According to r²SCAN+D3(BJ), a neutral S vacancy (site 5 of 8) in Hf2ZrNbS8 [Pm] (24-atom cell) has a density of states within about 0.4 eV of the Fermi level of 0.446 states/eV per atom. According to r²SCAN, a substitutional calcium impurity at the barium site in BaMgSnAs2 [Cc, #9] (substitution level 1/6) has a density of states within about 0.4 eV of the Fermi level of 0.118 states/eV per atom.